rhombohedral NiFe2O4 (space group R3m) by PBE+U → mean atomic volume 11.0 Å3/atom
monoclinic Y2ScRhSe6 (space group P21/c) by r2SCAN → bulk modulus K 76 GPa
tetragonal Cu4TiS4 (space group I-42m) by r2SCAN → formation energy -0.64 eV/atom
CsCrTe2 (space group R-3m) by PBE → computed minimum direct energy gap 0.98 eV
pilsenite (Bi4Te3) (space group R-3m) by PBE → magnetic moment 0.00 μB per atom
monoclinic Na2MnH2O (space group Cc) by HSE06 → computed minimum direct energy gap 3.58 eV, mass density 2.61 g cm⁻³
Rh2IrZn5 (space group Pnma) by r2SCAN+rVV10 → magnetic moment 0.00 μB per atom
BaAg2(CN)4 (space group I4/mmm) by r2SCAN → mean atomic volume 20.2 Å3/atom